First-principles data

Compound	Symmetry	System	Theory	Result
Cs2LiAlCl6	Fm-3m	+2.25% biaxial strain in the (111) plane, other dimensions held	vdW-DF-cx	energy relative to the unstrained cell 5.373 meV/atom; mean in-plane stress, positive in tension 1.449 GPa
Sn3Si5GeC3	Cm	-1.5% (001) biaxial strain	r2SCAN meta-GGA	energy relative to the unstrained cell 6.675 meV/atom; mean in-plane stress, positive in tension -4.010 GPa
ZnCa3O4	Cmmm	under uniaxial strain of -2.4% in the [001] direction	r²SCAN+D3(BJ)-ATM	energy relative to the unstrained cell 3.778 meV/atom; uniaxial stress, positive in tension -4.109 GPa
SrAl2O4 (strontium aluminate)	C2	+0.75% (010) biaxial strain	PET-OMat-S (machine-learned potential)	energy relative to the unstrained cell 0.704 meV/atom; mean in-plane stress, positive in tension 1.056 GPa